Simulation summary

Within MACE-MPA-0 (machine-learned potential), FePtNi2 (space group P4mm) (remark: without LO-TO splitting) is found to have a highest-frequency Γ mode without LO–TO splitting of 249 1/cm.